Calculated properties

We ran PBE0-D3(BJ)//ωB97X-D3(BJ) on gaseous SnF4(thf) (name: tetrafluoro(tetrahydrofuran)tin) (remark: not checked against measurements) and found that its vertical IE is 11.26 eV, its adiabatic IP (cation fragments into a weakly bound complex) is 9.78 eV, its E(neutral) − E(anion) with both at the neutral equilibrium geometry is 0.40 eV, its adiabatic EA with the anion optimized to a complex of weakly interacting fragments is 1.84 eV and its anion VDE (anion is a weakly bound complex of fragments) is 4.24 eV.
When gaseous TaF5 (name: tantalum pentafluoride) is calculated with ωB97M-V//ωB97X-D3(BJ) (remark: not checked against measurements), the vertical IE is 15.13 eV, the IP_ad is 13.36 eV, the E(neutral) − E(anion) with both at the neutral equilibrium geometry is 0.40 eV, the adiabatic electron affinity (AEA) is 1.20 eV and the anion VDE is 2.57 eV.
We ran PBE0-D3(BJ)//ωB97X-D3(BJ) on gaseous TeMeCl (name: chloro(methyl)tellurium) (remark: not checked against measurements) and found that its vertical IE is 8.30 eV, its IP_ad is 8.24 eV, its E(neutral) − E(anion) with both at the neutral equilibrium geometry is 0.44 eV, its adiabatic electron affinity (AEA) is 1.48 eV and its anion VDE is 2.50 eV.
When gaseous HNiPr2 (name: diisopropylamine) is calculated with ωB97M-V//ωB97X-D3(BJ), the vertical IE is 8.43 eV and the IP_ad is 7.74 eV.
When gaseous SiMe2(iBu) (name: isobutyldimethylsilicon) is calculated with r²SCAN-D4//ωB97X-D3(BJ) (remark: not checked against measurements), the vertical IE is 7.11 eV, the IP_ad is 6.02 eV, the E(neutral) − E(anion) with both at the neutral equilibrium geometry is 0.18 eV and the anion VDE is 1.31 eV.
We ran r²SCAN-D4//ωB97X-D3(BJ) on gaseous In(NH2)3 (name: triamidoindium) (remark: not checked against measurements) and found that its vertical IE is 8.34 eV, its IP_ad is 8.16 eV, its adiabatic electron affinity (AEA) is 0.66 eV and its anion VDE is 1.28 eV.
When gaseous CF3COMe (name: 1,1,1-trifluoroacetone) is calculated with PBE0-D3(BJ)//ωB97X-D3(BJ), the vertical IE is 10.69 eV and the IP_ad is 10.28 eV.
When gaseous GeH3(SH) (name: (sulfanyl)germane) is calculated with PBE0-D3(BJ)//ωB97X-D3(BJ) (remark: not checked against measurements), the vertical IE is 9.57 eV and the IP_ad is 9.34 eV.
When gaseous SiEt(OMe)3 (name: ethyltrimethoxysilane) is calculated with PBE0-D3(BJ)//ωB97X-D3(BJ) (remark: not checked against measurements), the vertical IE is 9.55 eV and the IP_ad is 8.76 eV.
We ran B2GP-PLYP-D3(BJ)//ωB97X-D3(BJ) on gaseous PdO2 (name: palladium dioxide) (remark: not checked against measurements; a ground state's spin is unsure) and found that its vertical IE is 10.22 eV, its IP_ad is 10.18 eV, its adiabatic electron affinity (AEA) is 3.01 eV and its anion VDE is 3.02 eV.
We ran CCSD(T)//ωB97X-D3(BJ) on gaseous styrene and found that its vertical IE is 8.64 eV and its IP_ad is 8.45 eV.
When gaseous POF3 (name: phosphoryl fluoride) is calculated with B2GP-PLYP-D3(BJ)//ωB97X-D3(BJ) (remark: not checked against measurements), the vertical IE is 13.44 eV, the IP_ad is 12.47 eV, the adiabatic electron affinity (AEA) is 0.10 eV and the anion VDE is 3.21 eV.